barium trisulfide (BaS3) in P-421m, arsenic atom occupying a sulfur lattice site, multiplicity 2, Wyckoff letter c, fractional position 0, 0.5, 0.21 / r²SCAN+rVV10 with HSE06 band edges / unpaired electrons (charge +1): 0.00 / unpaired electrons (charge 0): 1 / unpaired electrons (charge -1): 0.00
CdSe0.743S0.257 in F-43m, random alloy / r²SCAN+rVV10 / formation energy: -0.74 eV/atom
ordered Hf0.75Zr0.25O2 in I-42m, zirconium self-interstitial / r²SCAN with HSE06 band edges (remark: further charges may be stable) / unpaired electrons (charge +4): 0.00 / unpaired electrons (charge +3): 1 / unpaired electrons (charge +2): 0.00 / unpaired electrons (charge +1): 1 / unpaired electrons (charge 0): 0.00
ordered BeTe0.6Se0.4 in I-4m2, cobalt atom occupying a beryllium lattice site, Wyck. 4e, frac. coords 0 0 0.2, defect's lowest-energy growth limit / r²SCAN with HSE06 band edges (remark: further charges may be stable) / formation energy with Fermi level in mid gap: 0.51 eV
monoclinic hafnium oxide in P21/c, pair made of a sulfur atom occupying an oxygen lattice site and a strontium atom occupying a hafnium lattice site / HSE06 hybrid DFT (remark: S_O–Sr_Hf(+4) may not be converged) / transition level above valence band (+4/+2): 1.60 eV / transition level below conduction band (+4/+2): 4.09 eV
MgSnSb2 in I-42d, Sb vacancy / HSE06 hybrid DFT / transition level above valence band (+1/0): 0.19 eV / transition level below conduction band (+1/0): 0.84 eV / transition level above valence band (0/-1): 0.49 eV / transition level below conduction band (0/-1): 0.53 eV
AlB6Ba7O18(10-11) in R-3, O termination above BaO (out of BaO2) and B and, on the other side, O termination above O (out of BaO2) and B / r2SCAN meta-GGA / mean surface energy: 0.75 J/m² / mean tensile surface stress averaged over directions: 0.2 N/m
Cu2InO4Sc in P-3m1, nitrogen atom occupying an oxygen lattice site, Wyckoff 2d, x = 1/3, y = 2/3, z = 0.41 / r²SCAN with HSE06 band edges (remark: further charges may be stable) / unpaired electrons (charge 0): 1 / unpaired electrons (charge -1): 0.00
CaCu3O4 in Pm-3n, (111) surface, ending in Cu3O4 over Ca, from the bulk band edges / r2SCAN meta-GGA / electron affinity: 5.27 eV
Bi3Te4(10-11) in R-3m, Te termination above Bi, Te and Bi / r²SCAN+rVV10 / tensile surface stress averaged over directions: 0.7 N/m
SnHPO4 in P21/c, S on O's site, site 4e at 0.49 0.08 0.77 / HSE06 hybrid DFT / transition level above valence band (+2/0): 1.19 eV / transition level below conduction band (+2/0): 3.26 eV
BaLa2PtO5 in P4/mbm, La on Ba's site / r²SCAN with HSE06 band edges / zero phonon line (hole capture at charge 0): 2.83 eV / relaxation energy (hole capture at charge 0): 1.10 eV / mean phonon energy (hole capture at charge 0): 66 meV / lower bound on the Huang Rhys factor (hole capture at charge 0): 16.8 / classical barrier to nonradiative capture (hole capture at charge 0): 0.68 eV / emission peak if radiative (hole capture at charge 0): 1.73 eV
Lu4O12Zr3 in P1, hafnium atom occupying a lutetium lattice site, Wyckoff site 1a, (x, y, z) = (0, 0, 0), atomic chemical potentials minimizing the defect formation energy / r²SCAN with HSE06 band edges (remark: further charges may be stable) / formation energy with Fermi level at valence band top (charge +1): -4.60 eV / formation energy with Fermi level at valence band top (charge -1): 5.61 eV
Cu2SmSn2(001) in P4/nmm, Sm termination above Sn / r2SCAN meta-GGA / work function: 3.01 eV
wolframite-type nickel molybdate in P2/c, oxygen vacancy (V_O) diffusion, ion charge: -2, path: the easiest / HSE06 on a learned potential's paths / migration barrier: 1.05 eV
Co2RhSi2Y(011) in Imma, half a layer of Co termination above Y / r2SCAN meta-GGA / outer atoms move out from slab middle (Co): -0.08 Å
columbite-type zinc metavanadate(010), 2 O termination above 4 O, from the bulk band edges / HSE06 hybrid DFT / electron affinity: 5.85 eV
BeP4Si2Zn in I-4, phosphorus vacancy / r²SCAN with HSE06 band edges / transition level above valence band (+1/0): 0.97 eV / transition level below conduction band (+1/0): 1.00 eV / transition level above valence band (0/-1): 1.40 eV / transition level below conduction band (0/-1): 0.57 eV
potassium pentafluoroantimonate(III) (K2SbF5) in Cmcm, (130)-oriented surface, 2 F termination above KSb / r2SCAN meta-GGA / tensile surface stress averaged over directions: 0.0 N/m
CaO8TeZr2 in Cmmm, antimony atom occupying a tellurium lattice site / r²SCAN with HSE06 band edges (remark: further charges may be stable) / emission width at 300 K (electron capture at charge 0): 0.70 eV
Be3Se4Zn(100) in P-43m, half a layer of Be termination above 2 Se, from the bulk band edges / r2SCAN meta-GGA / electron affinity: 2.64 eV
La0.5Bi1.5Sn2O7 in Fd-3m, random alloy / r2SCAN meta-GGA (remark: The cell didn't keep the structure that is given, since the atoms of one kind of site moved 0.29 Å together, so its values are those of a distorted form) / mixing energy: -15.9 meV/atom / interaction parameter: -0.467 eV per shared site / density: 7.91 g/cm³ / volume above Vegard's law: 1.8 %
FLa3Mo4O16 in P-1, molybdenum-on-lanthanum antisite, 2i, frac. coords. 0.28 0.66 0.11, growth conditions minimizing the defect's E_form / r²SCAN with HSE06 band edges / formation energy with Fermi level at valence band top (charge -3): 16.47 eV
F11MnNaZr2(100) in C2/m, half a layer of F termination above F, from the bulk band edges / r²SCAN+U / electron affinity: 3.40 eV
BaZn3(BO3)2F2 in P-3, neutral Zn vacancy, site 2d at 1/3 2/3 0.29, Zn-rich / r2SCAN meta-GGA / formation energy: 6.18 eV
scheelite-type dysprosium niobate, titanium atom occupying a niobium lattice site / HSE06 hybrid DFT (remark: 4f levels left out) / transition level above valence band (+1/-1): 1.20 eV / transition level below conduction band (+1/-1): 4.26 eV
KPS4Sn in P21/c, antimony atom occupying a tin lattice site / r²SCAN with HSE06 band edges / unpaired electrons (charge +1): 0.00 / unpaired electrons (charge 0): 1 / unpaired electrons (charge -1): 0.00
BaLaMn2O6 in P4/mmm / r²SCAN+U / formation energy: -2.78 eV/atom
4H-SiC in P63mc, S on C's site next to a vacancy of Si / r2SCAN meta-GGA (remark: S_C–v_Si can rearrange into a lower defect) / transition level above valence band (+1/0): 0.92 eV / transition level above valence band (0/-1): 1.49 eV / transition level above valence band (-1/-2): 1.91 eV
LiBaAs in P-6m2, La on Ba's site, in the growth that favours it most / r²SCAN+rVV10 with HSE06 band edges / formation energy with Fermi level in mid gap: 0.02 eV
magnesium sulfate (MgSO4) in Cmcm, carbon atom occupying an oxygen lattice site, Wyckoff site 8f, x = 0, y = 0.25, z = 0.06, optimal growth conditions for forming this defect / r²SCAN with HSE06 band edges / formation energy with Fermi level at valence band top (charge +2): 0.41 eV / formation energy with Fermi level at valence band top (charge +1): 2.78 eV / formation energy with Fermi level at valence band top (charge 0): 6.02 eV / formation energy with Fermi level at valence band top (charge -1): 10.25 eV / formation energy with Fermi level at valence band top (charge -2): 16.11 eV
NbNiP in Pnma, dilute solid solution of aluminum / r2SCAN meta-GGA (remark: it replaces P) / heat of solution at saturation: 0.97 eV / change of volume: 4.0 Å³ per solute atom